Calculated properties

| Crystal | Symmetry | Method | Calculated band-gap energy [eV] |
|---|---|---|---|
| orthorhombic SbInO3 | #62 | HSE06 hybrid DFT | 2.9 |